Formula & Space group & System & Theory & Remark & Result \\
\hline
GaP (gallium(III) phosphide) & F-43m, #216 & in tension along [111], other stresses relaxed & GGA-PBEsol & the same calculation in r2SCAN missed its lab check & ideal tensile strength (first peak of the true stress) 16.1 GPa \\
wurtzite Al0.67Sc0.33N with Lu on 12.5% of the cation sites & - & stress-free, one quasi-random Al26Sc16Lu6N48 cell & r2SCAN+rVV10 & this method missed its lab check & optical permittivity perpendicular to c 5.26; optical permittivity along c 5.52 \\
α-cristobalite SiO2(101) with 4.9 Q3 silanols (single Si-OH) per nm² & - & reaction O-Ru(EtCp)* + H2O + H2O → O-Ru(OH)* + EtCpH + H2O (co-reactant's ligand exchange; following O-H* + Ru(EtCp)(dmpd) → O-Ru(EtCp)* + Hdmpd; the grafted Ru is bonded to one O and one OH of the surface; dmpd = 2,4-dimethylpentadienyl), 1.63 nm² cell & r2SCAN+rVV10 & - & Bader charge of the reacting Ru atom at the transition state 0.94 e \\
NbP (niobium phosphide) & I4_1md, #109 & unsupported 0.44-nm-thick nanosheet with (112) faces, made, 4 atomic layers, unlike faces with the top one Nb-terminated & r²SCAN & - & relaxed interlayer spacing (layers 1 and 2 from the top, negative as they have swapped) -0.298 Å; relaxed interlayer spacing (layers 2 and 3 from the top) 1.866 Å; relaxed interlayer spacing (layers 3 and 4 from the top) 0.869 Å \\
non-crystalline InGaZnO4 formed by cooling at 270 kelvin per picosecond & - & Ga atom (bonded to 4 O; 3.08 Å from the defect) at an O vacancy (charge +2; the missing O was bonded to 2 In and 1 Zn; nearest metals Zn at 2.0 Å, In at 2.0 Å, In at 2.6 Å, Ga at 3.1 Å and Ga at 3.2 Å) & HSE06 on r2SCAN geometries & such values missed their lab check; a learned potential made the glass & quadrupole coupling C_Q of ⁷¹Ga 17.9 MHz \\
a random zinc-blende Ga0.5Al0.5As alloy & - & - & r²SCAN & - & mean Bader charge of Al 2.10 e; mean Bader charge of Ga 0.78 e; mean Bader charge of As -1.44 e \\
noncentrosymmetric orthorhombic Pca2₁ polymorph of HfO2 & - & (001) film at +2% biaxial strain, uniform polarization reversal with oxygen crossing the cation planes, through Pbcm & r2SCAN+rVV10 & - & volume per cation site (at the transition state) 32.81 Å³; calculated band gap (at the transition state) 4.5 eV \\
SiCl4 adsorbed on bare anatase TiO2(101) & - & coverage 0.86 per nm², reacted: split into SiCl3 (on O and Ti) and Cl (on Ti), 1 Si-Cl bond opened & rev-vdW-DF2//r2SCAN+rVV10 & not checked against measurements; other products may be lower & reactive adsorption energy from the gas (negative if exothermic) -1.32 eV \\
pseudomorphic Ge on Si(001) & - & Si atom (bonded to 4 Si at 2.35 Å; 7.5 Å into the Si from the interface) in a stack & r2SCAN ΔSCF on HSE06 geometries & atoms' shifts narrowly missed their lab check; one small model of the interface; the frozen core made Si's shifts 12% too large in test molecules & core-level Si 2p binding-energy shift (relative to the mean line inside the Si) 0.00 eV \\
amorphous Ta50N32O18 with one Ta atom replaced by Ag & - & mean over sites & PBEsol on r2SCAN geometries & not checked against measurements; a learned potential made the glass; only 2 sites gave a value; sites were chosen for an easy hop of the host's atom & barrier to hop into a neighbouring Ta vacancy 1.23 eV \\
an isolated pair of neutral Mo and W atoms & - & lowest electronic state found, head-on collision, by centre-of-mass energy & scalar-relativistic ωB97M-V & not checked against measurements & distance of closest approach (at 300 eV) 0.936 Å; distance of closest approach (at 1000 eV) 0.710 Å; distance of closest approach (at 3000 eV) 0.523 Å \\
an isolated pair of neutral Ba and Re atoms & - & lowest electronic state found, classical scattering by the repulsive part of the potential, by centre-of-mass energy & scalar-relativistic PBE0 & not checked against measurements & momentum-transfer cross section (at 100 eV) 5.66 Å²; momentum-transfer cross section (at 300 eV) 3.77 Å²; momentum-transfer cross section (at 1000 eV) 2.20 Å²; momentum-transfer cross section (at 3000 eV) 1.24 Å² \\
α-Si3N4 & P31c & Au on Si's site, on the 6c site with 4 N neighbours at a mean 1.74 Å & r²SCAN & the spin is unsure & local moment on the Au atom (charge -2, in its PAW sphere) 0.36 μB \\
GaAs (gallium(III) arsenide) & - & C_As, charge -1, Td symmetry & PBEsol at r2SCAN's lattice & - & mean distance from C to 4 Ga neighbours (for the defect's C, 64-site cell, one k-point) 2.046 Å \\
the aqueous equilibrium [Hf(OH)4(H2O)2] + C2H5NO2 ⇌ [Hf(C2H5NO2)(OH)4(H2O)] + H2O & - & ligand, in any protonation state: glycinate & ωB97M-V/SMD//B3LYP-D4 with 12 explicit outer waters plus a DLPNO-CCSD(T) correction found without them & not checked against measurements, and ωB97M-V/SMD's mean absolute error on binding constants is 1.8 log units & log10 of the equilibrium constant at 25 °C 1.5 \\
orthorhombic Pd2Sn & - & r2SCAN structure, axes b < a < c & PBEsol + Boltzmann transport with a constant mean free path & the same calculation in r2SCAN missed its lab check; a component's sign depends on the scattering that is assumed & ordinary weak-field Hall coefficient at 295 K (negative if electron-like) (field along a) -0.812 ×10⁻¹⁰ m³/C; ordinary weak-field Hall coefficient at 295 K (negative if electron-like) (field along b) -2.09 ×10⁻¹⁰ m³/C; ordinary weak-field Hall coefficient at 295 K (negative if electron-like) (field along c) -0.207 ×10⁻¹⁰ m³/C; ordinary weak-field Hall coefficient at 295 K (negative if electron-like) (averaged over directions) -1.04 ×10⁻¹⁰ m³/C \\